Calculated properties

Compound	Symmetry	Case	Theory	Remark	Specific surface energy [J/m^2]
ZnSc₂Te	Cmcm, #63	(010) surface plane	r²SCAN	-	0.13
Ti₂₆Nd₄N₃₉	C2/m, #12	(001) surface plane	r²SCAN	-	1.11
WNbB	Cmcm, #63	(130) surface plane	r²SCAN	-	3.83
Mg4Te3Se	I-42m	(102) surface	r2SCAN+rVV10	-	0.50
MoNbTi	I4mm, #107	(001) surface plane	r²SCAN	-	1.90
Re₃Nd₂B₆	C2/c, #15	(010) surface plane	r²SCAN	-	2.01
copper dinitrate	I4₁/a, #88	(301) surface plane	r2SCAN+U+rVV10	may be polar	0.27
NiAs-type manganese bismuthide	-	(112̄1) surface plane	r²SCAN	perhaps lowered by a distortion	0.71
LiAlC	F-43m	(331) surface	r²SCAN	may be polar	1.70
TiTa3Si2	Cmmm	(001) surface	GGA-PBEsol	-	2.84
Ta₇Cu₃O₁₉	P6₃/m, #176	(0001) surface plane	r²SCAN	-	1.51
Cu₂₇Se₁₆	Pmm2, #25	(011) surface plane	r²SCAN	perhaps lowered by a distortion	0.44
IrMnHf₂	Fm3̄m, #225	(311) surface plane, spin polarisation off	r²SCAN	-	2.71
Nb₂ZrCl₆	P1̄, #2	(11̄1) surface plane	r2SCAN+rVV10	-	0.32
OsRe₃ZrY	P6̄m2, #187	(202̄1) surface plane	r²SCAN	-	2.68
Mo₈WRb₈Sb₆TeO₄₈	P1, #1	(1̄11) surface plane	r²SCAN	-	0.58